DFT results

## triclinic La5Y3O12 (P1)
HSE results
formation enthalpy: -3.6 eV atom⁻¹

## orthorhombic Ba2Ge2BN (Imm2)
r²SCAN+rVV10 results
formation enthalpy: -0.9 eV atom⁻¹

## Sr5O2(AsO3)(AsO4) (P21)
HSE results
formation enthalpy: -2.4 eV atom⁻¹

## triclinic LaTa6Mo2C8 (P-1)
r²SCAN results
formation enthalpy: -0.3 eV atom⁻¹